In experiments on As (yellow), the formation enthalpy is 14.6 kJ/mol (relative to gray arsenic). According to DFT (PBE), As in Cmmm has a heat of formation of 0.1 eV atom⁻¹.
According to DFT (r2SCAN), K3Cl7 in C2/m has a heat of formation of -1.4 eV atom⁻¹.
At the DFT (r2SCAN) level, MoCrP2 in P63/mmc shows a heat of formation of -0.6 eV atom⁻¹.
According to r2SCAN+U, CrTiF6 in P4/mmm has a heat of formation of -3.3 eV atom⁻¹.
According to r2SCAN+U, NiPtO3 in Cmmm has a heat of formation of -0.9 eV atom⁻¹.
According to DFT (PBE), CaInGaAs2 in P-3m1 has a heat of formation of -0.6 eV atom⁻¹.
According to r2SCANh, infinite-layer SrCuO2 in P4/mmm has a heat of formation of -1.9 eV atom⁻¹.
According to DFT (r2SCAN), LiMgAgC4 in Cm has a heat of formation of 0.4 eV atom⁻¹.
According to DFT (r2SCAN), Sr2FeSb4 in C2 has a heat of formation of -0.6 eV atom⁻¹.
At the r2SCAN+U level, Mn4NCl5 in I-4 shows a heat of formation of -1.2 eV atom⁻¹.
According to r2SCANh, RbBiW2O8 in C2/c has a heat of formation of -2.2 eV atom⁻¹.
At the DFT (PBE) level, Na7SnAs in P3m1 shows a heat of formation of -0.2 eV atom⁻¹.
At the DFT (r2SCAN) level, CuCdV2O6 in Immm shows a heat of formation of -2.0 eV atom⁻¹.
At the r2SCAN+rVV10 level, PbBrCl in Pnma shows a heat of formation of -1.3 eV atom⁻¹.
At the DFT (r2SCAN) level, CdAs in P42/mnm shows a heat of formation of -0.2 eV atom⁻¹.
At the DFT (r2SCAN) level, Ir6Al7Si5 in Cm (non-spin-polarized) shows a heat of formation of -0.7 eV atom⁻¹.